Compound; Space group; Theory; V/N [Å³/atom]
SrCaZn4; F-43m; DFT (r2SCAN); 20.9
tetragonal Hf2FeB2; #127; DFT (r2SCAN); 12.2
tetragonal ordered CuSn0.5Si0.5As2; #82; DFT (r2SCAN); 22.0
monoclinic KTl5Br6; #12; r2SCAN+rVV10; 35.8
cubic Ba4CePu3O12; #229; DFT (r2SCAN); 17.1
triclinic KTlFe2Br8; #2; r2SCAN+U+rVV10; 35.0
monoclinic CuCrW2O8; #15; r2SCAN+U; 10.8
tetragonal CaY3Si8; #115; DFT (r2SCAN); 19.7
EuBiO2(NO3); Cm; DFT (r2SCAN); 14.0
rhombohedral RbCdCo2Br8; #148; r2SCAN+U+rVV10; 29.8
hexagonal WRu7; #187; DFT (r2SCAN); 13.8
rhombohedral Na3Rh3PuS8; #166; DFT (r2SCAN); 19.4
cubic BaYMg4; #216; DFT (r2SCAN); 29.4
Ti6BiSb; Amm2; DFT (r2SCAN); 18.2
rhombohedral KNa2PuBr6; #146; r2SCAN+U; 34.1
rhombohedral Ca3Pd2Ga7; #166; DFT (r2SCAN); 19.0
orthorhombic Sr6InGa2; #71; DFT (r2SCAN); 38.6
trigonal Ba2YSn2F11; #145; DFT (r2SCAN); 17.1
tetragonal FeNi15Sb4; #123; DFT (r2SCAN); 12.2
monoclinic TlUOBr4; #12; r2SCAN+rVV10; 29.8
tetragonal NpCuAsH; #129; DFT (r2SCAN); 15.1
tetragonal BaY4Ag5; #123; DFT (r2SCAN); 25.4
tetragonal Mg3PdAu2; #123; DFT (r2SCAN); 16.9
monoclinic ordered Rb0.5Na0.5LaBr4; #10; r2SCAN+rVV10; 37.3